Calculated properties

Compound	Case	Method	Remark	Result
Si(100)-2×1 fully terminated by H–Si–Si–H dimers	reaction Si-H* + Y(MeCp)3 → Si-Y(MeCp)2* + MeCpH (ligand exchange on a hydrogen-ended surface), 1.18 nm² cell	RPBE//r2SCAN+rVV10	not checked against measurements	ΔE_ads of the pre-reaction complex (negative when bound) 0.66 eV; energy of reaction ΔE_r (reactants and products both separated) 1.10 eV; overall reaction energy at the most favourable site found (isolated reactants → isolated products) 1.13 eV; reaction energy ΔE from non-interacting reactants to adsorbed products, desorption not included 1.95 eV; energy of desorption of the volatile reaction product -0.85 eV
pristine ZrN(100) surface	etch step *Zr + *NH2 + HF(g) → *Zr-F + NH3(g) (HF turning NH2 into NH3; once the site has reacted with 2 HF), 1.36 nm² cell	RPBE//r2SCAN+rVV10	not checked against measurements	ΔE_ads before reaction (negative if bound) -0.37 eV; reaction energy at infinite separation of both reactants and products -0.78 eV
OH-functionalized amorphous InGaZnO4 (6.9 groups/nm²)	reaction OH* + aniline → NHPh* + H2O (surface group's replacement), 1.16 nm² cell	r2SCAN+rVV10	not checked against measurements; one patch of a glass that a learned potential made	ΔE_ads of the pre-reaction complex (negative when bound) -1.32 eV; overall reaction energy at the most favourable site found (isolated reactants → isolated products) -0.33 eV; reaction energy ΔE from non-interacting reactants to adsorbed products, desorption not included -0.90 eV
Ge(110), with one H on each top Ge atom	etch step (*Ge)(*GeH)2GeCl + HF(g) → (*Ge)(*GeH)GeClF + *GeH2 (HF breaking the Ge-Ge chain bond), 1.36 nm² cell	HSE06-D3(BJ)//r2SCAN+rVV10	not checked against measurements	ΔE_ads prior to reaction (< 0 when bound) -0.28 eV; E(product) − E(separated reactants) 1.08 eV; E(product) − E(separated reactants) at the best site found 1.01 eV
α-cristobalite SiO2(101) slab with 4.9 single Si–OH groups per square nanometer of surface	reaction B-O-H* + GaMe3 → B-O-GaMe2* + CH4 (next cycle's ligand exchange; following O-H* + BCl3 → O-BCl2* + HCl and then O-BCl2* + H2O → O-BCl(OH)* + HCl and then O-BCl(OH)* + H2O → O-B(OH)2* + HCl; the grafted B is bonded to one O of the surface), 1.63 nm² cell	rev-vdW-DF2//r2SCAN+rVV10	not checked against measurements	ΔE_ads of the pre-reaction complex (negative when bound) -0.72 eV; energy of reaction ΔE_r (reactants and products both separated) -1.16 eV; overall reaction energy at the most favourable site found (isolated reactants → isolated products) -1.67 eV; reaction energy ΔE from non-interacting reactants to adsorbed products, desorption not included -1.33 eV; energy of desorption of the volatile reaction product 0.16 eV
SnF4(001) facet	ligand transfer F* + SiCl3(CH3) → Cl* + SiFCl2(CH3), which hands Cl to a top Sn atom (originally bonded to 6 F), 1.65 nm² cell	rev-vdW-DF2//r2SCAN+rVV10	not checked against measurements	ΔE_ads before reaction (negative if bound) -0.27 eV; reaction energy at infinite separation of both reactants and products -0.80 eV; final-state energy before desorption, relative to the separated reactants -1.14 eV; energy to desorb the gaseous product 0.34 eV
β-Si3N4(0001) slab with 6.0 OH and 6.0 NH surface sites per nm²	reaction O-H* + WF6 → O-WF5* + HF (first ligand exchange), 1.50 nm² cell	HSE06-D3(BJ)//r2SCAN+rVV10	not checked against measurements; includes a rearrangement of the surface; other bonds change too	ΔE_ads of the pre-reaction complex (negative when bound) -0.57 eV
H-terminated diamond(001)-(2×1)	reaction NH2(g) + H* → NH3(g) (abstraction by a radical) at a surface C atom, 1.01 nm² cell	HSE06-D3(BJ)//r2SCAN+rVV10 with a ωB97M-V cluster correction	not checked against measurements	adsorption energy of the reactant before it reacts (negative values mean binding) -0.12 eV; E_rxn (separated products vs. separated reactants) -0.16 eV; product-complex energy relative to the separated reactants (products adsorbed, not yet desorbed) -0.37 eV; desorption energy of the volatile product 0.21 eV
amorphous Ta2O5 with an areal OH density of 4.7 groups/nm²	reaction O-Ta(NMe2)4* + H2O → O-Ta(NMe2)3(OH)* + HNMe2 (co-reactant's ligand exchange; following O-H* + Ta(NMe2)5 → O-Ta(NMe2)4* + HNMe2; the grafted Ta is bonded to one O and one OH of the surface), 1.27 nm² cell	r2SCAN+rVV10	not checked against measurements; one patch of a glass that a learned potential made	adsorption energy of the reactant before it reacts (negative values mean binding) -0.20 eV; E_rxn (separated products vs. separated reactants) 0.05 eV; reaction energy from separated reactants to separated products, best site found -0.81 eV; product-complex energy relative to the separated reactants (products adsorbed, not yet desorbed) -0.90 eV; desorption energy of the volatile product 0.94 eV
Si0.5Ge0.5(100)(2×1) with two F per dimer (one on each atom)	etch step (*Ge)(*Si)SiF2 + F2(g) → (*Ge)SiF3 + *SiF (F2 breaking the Si-Si back bond; once the site has reacted with 1 F2), at the Si that starts bonded to F at 1.59, F at 1.59, Si at 2.34 and Ge at 2.38 Å, whose 2.34 Å bond breaks, 1.22 nm² cell	RPBE//r2SCAN+rVV10	not checked against measurements; one random arrangement of the alloy	ΔE_ads prior to reaction (< 0 when bound) 0.20 eV; E(product) − E(separated reactants) -6.44 eV; E(product) − E(separated reactants) at the best site found -6.78 eV
pristine bixbyite Sc2O3(111) surface	ligand transfer O* + SF4 → O-SF3* + F*, which hands F to a top Sc atom (originally bonded to 5 O), 1.67 nm² cell	rev-vdW-DF2//r2SCAN+rVV10	not checked against measurements	ΔE_ads before reaction (negative if bound) -0.93 eV
bare A face of GaAs(111) reconstructed with 2×2 periodicity	reaction AsH3(g) → AsH2* + H* (dissociative adsorption; AsH2 goes to the Ga atom and H to the As atom) at two bonded surface atoms (bare Ga and bare As), 1.66 nm² cell	ωB97M-V//r2SCAN+rVV10	not checked against measurements	adsorption energy of the reactant before it reacts (negative values mean binding) -0.40 eV; energy of the product relative to the separated reactants -0.47 eV
otherwise H-terminated InN(0001)	reaction GeH4(g) + NH2* → NH(GeH3)* + H2(g) (exchange with a surface group; the two bonds swap partners) at a surface In atom, H on three top atoms in four, a neighbouring In bears H, 1.30 nm² cell	rev-vdW-DF2//r2SCAN+rVV10	not checked against measurements; the surface rearranged as it relaxed	adsorption energy of the reactant before it reacts (negative values mean binding) -0.44 eV; E_rxn (separated products vs. separated reactants) 0.29 eV; product-complex energy relative to the separated reactants (products adsorbed, not yet desorbed) 0.27 eV; desorption energy of the volatile product 0.01 eV
bare monoclinic ZrO2(001)	etch step PF3(g) → F (on 2 Zr) + PF2 (on 1 O and 1 Zr), with the surface's Zr-O parted (PF3 breaking its P-F bond), 1.07 nm² cell	ωB97M-V//r2SCAN+rVV10	not checked against measurements; the surface is metastable, as it has a lower form	ΔE_ads before reaction (negative if bound) -0.81 eV; E(product) − E(separated reactants) -3.27 eV
bare InP(110)	etch step *PH + HCl(g) → Cl (on 1 In) + *PH-H (HCl splitting its H-Cl bond; once the site has reacted with 1 HCl), 1.47 nm² cell	HSE06-D3(BJ)//r2SCAN+rVV10	not checked against measurements	ΔE_ads prior to reaction (< 0 when bound) -0.86 eV; E(product) − E(separated reactants) -0.53 eV
hydroxylated wurtzite ZnO(10-10), with 3.0 terminal OH, 3.0 bridging OH and 3.0 H2O per nm²	etch step *Zn + *OH + HF(g) → *Zn-F + H2O(g) (HF turning OH into H2O), 1.34 nm² cell	RPBE//r2SCAN+rVV10	not checked against measurements	ΔE_ads prior to reaction (< 0 when bound) -0.55 eV; energy of reaction for infinitely separated reactants and products -0.39 eV; adsorbed product complex energy with respect to the isolated reactants -0.69 eV; E_des of the gaseous product 0.29 eV